| Compound | Space group | Functional | Remark | Mixing energy relative to Al and Cu in the Fm-3m structure [meV per atom] |
|---|---|---|---|---|
| L12 AlCu3 | Pm-3m | PBE | doubtful: it includes the strain energy of another functional's geometry | -177.8 |